Simulation summary

r²SCAN gives Ga substituting for Si paired with interstitial O (Ga(Si)–O(i)) in 4H-carborundum (charge-state-specific ground-state geometry) (remark: not checked against measurements) a lowest principal value of the elastic dipole (positive if it expands the crystal) (charge 0) of 13.5 eV, a middle principal value of the elastic dipole (positive if it expands the crystal) (charge 0) of 15.4 eV and a highest principal value of the elastic dipole (positive if it expands the crystal) (charge 0) of 32.7 eV.

rev-vdW-DF2 gives an ordered monolayer of the sulfonic acid C8H18O3S (R-SO3H → RSO3* + H*, R = octyl, H* on a surface anion) on adsorbate-free rutile-type GeO2(110) (coverage 3.74 molecules nm⁻², 2 per surface cell) (remark: not checked against measurements; sensitive to the slab's thickness) a reaction energy per molecule (from the uncoated surface and the gas, negative if favourable) of -2.52 eV and a reaction energy per area (from the uncoated surface and the gas, negative if favourable) of -9.4 eV/nm².

PBE0-D3(BJ) on r2SCAN+rVV10 geometries predicts that the reaction Ti-O + H2 → Ti-H + H-O of one molecule with one Ti-O bond in amorphous SrTiO3 (at one 1.74 Å bond picked as typical, with the attacked Ti bonded to 5 O, and the leaving O to 1 Ti and 3 Sr at angles of 111°, 127° and 142° to the bond) (remark: a learned potential made the glass) has a computed gap of the cell at Γ (before the molecule comes) of 5.50 eV and a computed gap of the cell at Γ (with the molecule beside it, before it reacts) of 5.44 eV.

RPBE on rescaled r2SCAN geometries predicts that a free-standing 0.64 nm diameter [2-1-10] nanowire of Re (space group P63/mmc) (6 atoms per repeat) (remark: not checked against measurements) has an excess energy over the bulk crystal (0 K) of 1.814 eV/atom and an excess energy per nominal surface area (0 K) of 3.10 J/m².

r2SCAN+rVV10 gives the band of the Al-O stretch of O bonded to Al, Ga and Zn (mixed with the Ga-O stretch of O bonded to Al, Ga and Zn; skeletal bend at Zn bonded to five O; one mode per cell) at the reacting site before the step AlMe2* → AlMe* + Me* (earlier: AlMe3 monomer dissociates at its bond to Me) on clean amorphous InGaZnO4 surface (slab model with a cell area of 1.2 nm²) (remark: such values missed their lab check in r2SCAN+rVV10; one small patch, and a learned potential made the glass) a harmonic wavenumber of 887 cm-1 and a harmonic wavenumber with D in place of H of 886 cm-1.

r2SCAN-D4//ωB97X-D3(BJ) predicts that the gas-phase abstraction Ta(N(CH3)2)5 + H → Ta(CH3NCH2)(N(CH3)2)4 + H2 (remark: the same calculation in ωB97M-V missed its lab check on transition metals' reaction enthalpies) has a reaction enthalpy at 298 K of -84.2 kJ/mol.

r2SCAN+rVV10 predicts that perovskite-phase BaZrO3 with 1 lanthanum and 1 lithium co-substituted for barium in every 8 formula units (min-energy config. found, stress = 0, SG Pm, axes apc ≤ bpc ≤ cpc) (remark: not checked against measurements; the cell is polar, so this may be a frozen ferroelectric's response; includes local shifts around the defects) has an ionic polarization from formal charges of 6.8 μC/cm².

harmonic transition-state theory on r2SCAN+rVV10//rev-vdW-DF2 predicts that the splitting of surface-bound ZnI into adsorbed zinc and iodine atoms on Mo(110) (remark: the same calculation in rev-vdW-DF2 missed its lab check on barriers; a bond is so stretched that an adsorbate may be little more than its pieces) has a log10 of the forward rate constant in s⁻¹ (200 °C) of 11.8, a log10 of the forward rate constant in s⁻¹ (300 °C) of 11.9 and a log10 of the forward rate constant in s⁻¹ (400 °C) of 11.9.

r²SCAN gives Cd substituting for Zr (CdZr) in monoclinic zirconium oxide (spin magnetic moments of 1 and 0 μB in charge states -1 and -2, respectively) (remark: one charge is never the lowest (negative U); such values missed their lab check) an effective phonon energy (charge -1, along the -1/-2 configuration coordinate) of 28 meV, a relaxation energy (charge -2, from the geometry of charge -1) of 0.92 eV, a Huang Rhys factor (charge -2, from the geometry of charge -1) of 22, an effective phonon energy (charge -2, along the -1/-2 configuration coordinate) of 35 meV and an emission width at 0 K (electron capture at charge -1) of 0.54 eV.

ωB97M-V/C-PCM//B3LYP-D4 predicts that the aqueous cleavage of the Si-Si bond of SiF3-SiH2CH3 (a cluster model of carbon-doped silicon) by OH⁻ (3 extra explicit H2O, [etchant] = 1 M, associative pathway) (remark: this method missed its lab check; the change with temperature is unreliable) has a log10 of the Eyring rate per bond in s⁻¹ (80 °C, 1 mol/L of etchant) of -0.4.

transition-state theory on r2SCAN+rVV10 predicts that Sb/1T-ZrS2 monolayer (single adatom) (remark: this method missed its lab check on barriers; may depend on the cell and k-mesh; the prefactor is assumed, and may be tenfold off) has a rate per path of hopping in the easiest direction (25 °C) of 1.3e+08 s⁻¹, a rate per path of hopping in the easiest direction (100 °C) of 1.5e+09 s⁻¹, a rate per path of hopping in the easiest direction (250 °C) of 2.4e+10 s⁻¹ and a rate per path of hopping in the easiest direction (400 °C) of 1.2e+11 s⁻¹.

r2SCAN ΔSCF gives a Ga atom (with a share of the trapped electrons; neighbours O at 1.89, 1.90 and 1.97 Å; nearest metal Ga at 2.43 Å; 1.75 Å from the defect) at an O vacancy holding one H (charge -1; as H on metal; the missing O was bonded to 3 Ga; nearest metals Ga at 1.2 Å, Ga at 1.8 Å, Ga at 2.8 Å, Ga at 2.9 Å and Zn at 3.5 Å) in non-crystalline Ga-Zn oxide of metal composition Ga:Zn = 2:1 (remark: not checked against measurements; a learned potential made the glass; metals trap two of the electrons; without the cell's charged background, about 0.2 eV higher per unit of positive charge) a core-level Ga 2p binding-energy shift (relative to its element's mean in the defect-free film) of -0.46 eV.

ωB97M-V//ωB97X-D3(BJ) (ωB97X-V for some structures) gives the gas-phase silylation MoI4 + SiH2Cl2 → Mo(SiHCl2)I3 + HI (remark: not checked against measurements) an activation enthalpy at 298 K (from separated reactants, triplet path) of 117.9 kJ/mol.

HSE06 on r2SCAN geometries predicts that a Zn atom (bonded to 3 O and 1 H; to 4 O without the defect; 1.93 Å from the defect) at an O vacancy holding two H (charge 0; as two H on metals; the missing O was bonded to 1 In and 3 Zn; nearest metals In at 2.0 Å, Zn at 2.1 Å, Zn at 2.1 Å, Zn at 2.3 Å and In at 3.3 Å) in non-crystalline In-Zn oxide of metal composition In:Zn = 1:3 (remark: such values missed their lab check; a learned potential made the glass) has a quadrupole coupling C_Q of ⁶⁷Zn of 29.5 MHz.

r2SCAN+rVV10 gives C substituting for Si at the coincidence interface of C54 TiSi2(001) with two sheets of graphene (one solute atom per 0.59 nm², matched at 1:4 surface cells, rotated by 0.1°, graphene strained by -2.8% and -3.4%, with a the shortest axis and c the longest) (remark: not checked against measurements; an idealized interface, with no sites tried inside the graphene) a segregation energy from its most stable form, off the lattice sites beside an empty Si site, in bulk TiSi2 (negative if bound) (most stable site) of -2.20 eV.

r2SCAN + transition-state theory predicts that interstitial H in amorphous In-Sn-Zn-O with an In:Sn:Zn atomic ratio of 1:1:1 (150-atom model no. 5) (remark: a learned potential made the glass; not checked against measurements) has a ratio of the proton's diffusivity to the deuteron's (at 100 °C) of 1.7, a ratio of the proton's diffusivity to the deuteron's (at 200 °C) of 1.6, a ratio of the proton's diffusivity to the deuteron's (at 300 °C) of 1.6 and a ratio of the proton's diffusivity to the deuteron's (at 400 °C) of 1.5.